Formula	Space group	Functional	Formation energy per atom [eV/atom]
triclinic TaNbO5	P-1, #2	MACE-MPA-0 (machine-learned potential)	-2.87